formula & space group & method & remark & mixing energy relative to La and Sc in the Fm-3m structure [meV atom⁻¹] \\
\hline
LaSc & P4/mmm & LDA & doubtful: the cell and its end members may not have kept one structure & 31.29 \\